* amorphous In-Ga-Zn oxide (In:Ga:Zn = 1:4:1), O atom (bonded to 1 In and 2 Ga; 2.90 Å from the defect) at an O vacancy (charge +2; the missing O was bonded to 3 Ga; nearest metals Ga at 1.6 Å, Ga at 2.3 Å, Ga at 3.0 Å, Ga at 3.2 Å and Ga at 3.3 Å): HSE06 on r2SCAN geometries (remark: such values missed their lab check; a learned potential made the glass; includes a lasting rearrangement of the glass) quadrupole coupling C_Q of ¹⁷O 4.86 MHz
* amorphous In-Ga oxide (In:Ga = 1:5), O atom (bonded to 3 Ga at 1.88 to 1.98 Å), defect-free, quenched sample 6: LAK on r2SCAN geometries (remark: such values missed their lab check; a learned potential made the glass) quadrupole coupling C_Q of ¹⁷O 6.23 MHz
* amorphous Ga-Zn oxide (Ga:Zn = 2:1), O atom (bonded to 3 Ga; 2.60 Å from the defect) at an O vacancy with one H 3.0 Å away (charge -1; as H on metal; the missing O was bonded to 2 Ga and 2 Zn; the metals nearest to the vacant site are Ga at 1.1 Å, Ga at 1.7 Å, Zn at 2.5 Å, Ga at 3.2 Å and Zn at 3.4 Å): LAK on r2SCAN geometries (remark: such values missed their lab check; a learned potential made the glass; metals trap two of the electrons; includes a lasting rearrangement of the glass) quadrupole coupling C_Q of ¹⁷O 4.93 MHz
* amorphous Ga-Zn oxide (Ga:Zn = 5:1), O atom (bonded to 3 Ga; 2.51 Å from the defect) at an O vacancy with one H 2.8 Å away (charge -1; as H on metal; the missing O was bonded to 3 Ga; the metals nearest to the vacant site are Ga at 1.5 Å, Ga at 1.6 Å, Ga at 2.3 Å, Ga at 2.9 Å and Ga at 3.1 Å): LAK on r2SCAN geometries (remark: such values missed their lab check; a learned potential made the glass; metals trap two of the electrons; the sign means little, as η is near 1) quadrupole coupling C_Q of ¹⁷O 4.74 MHz